compound & symmetry & theory & remark & result \\
\hline
Bi2Sn2Te5 & P-3m1 & r²SCAN+rVV10 & - & maximum phonon wavenumber 142 cm^-1; average phonon frequency ⟨ω⟩ 81 cm^-1; Debye temperature from the mean phonon frequency 155 K; widest gap in the phonon density of states 0 cm^-1; vibrational energy at 0 K 15.1 meV per atom; constant-volume specific heat capacity at 298 K 0.171 J/g·K \\
shortite Na2Ca2C3O9 & - & DFT (r2SCAN) & - & maximum phonon wavenumber 1598 cm^-1; maximum longitudinal phonon frequency at the Gamma point 1598 cm^-1; average phonon frequency ⟨ω⟩ 521 cm^-1; Debye temperature from the mean phonon frequency 999 K; widest gap in the phonon density of states 305 cm^-1; vibrational energy at 0 K 96.8 meV per atom \\
ZnAl2TeSe3 & P1 & r²SCAN+rVV10 & - & maximum phonon wavenumber 388 cm^-1; maximum longitudinal phonon frequency at the Gamma point 387 cm^-1; average phonon frequency ⟨ω⟩ 187 cm^-1; Debye temperature from the mean phonon frequency 360 K; widest gap in the phonon density of states 89 cm^-1; vibrational energy at 0 K 34.9 meV per atom \\
K5ThF9 & Cmc21 & DFT (r2SCAN) & - & maximum phonon wavenumber 467 cm^-1; maximum longitudinal phonon frequency at the Gamma point 465 cm^-1; average phonon frequency ⟨ω⟩ 189 cm^-1; Debye temperature from the mean phonon frequency 363 K; widest gap in the phonon density of states 39 cm^-1; vibrational energy at 0 K 35.2 meV per atom \\
MoUO5 & Pcca & r²SCAN+U & - & maximum phonon wavenumber 1024 cm^-1; maximum longitudinal phonon frequency at the Gamma point 987 cm^-1; average phonon frequency ⟨ω⟩ 342 cm^-1; Debye temperature from the mean phonon frequency 657 K; widest gap in the phonon density of states 93 cm^-1; vibrational energy at 0 K 63.7 meV per atom \\
Y4C7 & P21/c & DFT (r2SCAN) & may be too low, without LO-TO splitting & maximum phonon wavenumber 1801 cm^-1 \\
C5H4CoNO3P & P2_1/c & r²SCAN+rVV10 & - & maximum phonon wavenumber 3251 cm^-1; average phonon frequency ⟨ω⟩ 932 cm^-1; Debye temperature from the mean phonon frequency 1789 K; widest gap in the phonon density of states 1527 cm^-1; vibrational energy at 0 K 173.4 meV per atom; constant-volume specific heat capacity at 298 K 0.776 J/g·K \\
ZrTl2S3 & P2_1/m & r²SCAN+rVV10 & - & maximum phonon wavenumber 345 cm^-1; maximum longitudinal phonon frequency at the Gamma point 345 cm^-1; average phonon frequency ⟨ω⟩ 149 cm^-1; Debye temperature from the mean phonon frequency 287 K; widest gap in the phonon density of states 0 cm^-1; vibrational energy at 0 K 27.8 meV per atom \\